First-principles data

Q: What does r²SCAN+rVV10 give for the reaction O-H* + MoO2Cl2 → O-MoO2Cl* + HCl at a full inhibitor layer of hexamethyldisilazane (bound by SiMe3(NHSiMe3) + H* → SiC3H9* + SiC3H11N; 2.8 per nm²) on amorphous SiO₂ surface with an OH density of 4.1 nm⁻² (1.45 nm² of surface per supercell) (remark: not checked against measurements; one patch of a glass that a learned potential made; the slab has a lower form)?
A: The TS energy relative to separated reactants is 0.72 eV, the activation energy from the adsorbed state is 1.14 eV, the energy change of reaction from isolated reactants to adsorbed products is 0.10 eV and the overall reaction energy, separated reactants to separated products is 0.28 eV.

Task: estimate the r²SCAN+rVV10 result for atomic O adsorbed on bare anatase TiO2(001) (coverage of 0.78 nm⁻²) (remark: the real surface's reconstruction is left out; a bond of the surface opens).
Answer: adsorption-induced deformation energy of the surface 2.24 eV, interaction energy (E_int) of the distorted fragments, adsorbate and surface -5.22 eV, nonlocal dispersion component of E_ads -0.07 eV, ΔZPE of adsorption 0.08 eV and largest harmonic wavenumber of the adsorbed species 1077 cm⁻¹

Q: What does HSE06-D3(BJ)//r²SCAN+rVV10 give for the reaction AsH2* + H* → AsH* + H2(g) (elimination from an adsorbed fragment; the group's H leaves with the other site's H) at two neighbouring rebonded atoms at a step's foot (Si-AsH2 and Si-H) on otherwise H-covered Si(001)-2×1 with rebonded SB steps (4.73 nm² cell) (remark: not checked against measurements; a spin crossing wasn't calculated)?
A: The activation energy is 2.13 eV.

Q: What does ωB97M-V/SMD//B3LYP-D4 give for the intermediate in the aqueous cleavage of the Si-N bond of Si(OH)3-NH2 (a cluster model of silicon nitride) by water (helped by F⁻) (3 further explicit waters, etchant at 1 mol/L, associative path; at this point: adduct)?
A: The Si-N WBO (bond to leaving group) is 0.42, the IAO charge on the central Si atom is 1.83 e and the q_IAO(leaving N) is -0.76 e.